Computed values

formula; space group; functional; shear modulus G [GPa]; Young's modulus [GPa]
Cu₃ZnS₄ (copper zinc sulfide); P4̄3m; DFT-r2SCAN; 21; 59
GaNbO4; C2/m; DFT-r2SCAN; 67; 180
intermetallic K₂Ag₂Au; Immm; r2SCAN+rVV10; 14; 36
Sr₂HoMoO₆ (strontium holmium molybdenum oxide); P2₁/c; r2SCAN+U; 72; 187
Sc₃ZnAl₇Ge (scandium zinc aluminum germanide); P1̄; DFT-r2SCAN; 71; 170
NiTi2O5; Cmcm; r2SCAN+U; 75; 197
NaPt3O6; Cmmm; DFT-r2SCAN; 72; 191
LiInSi2N4; I-4; DFT-r2SCAN; 103; 259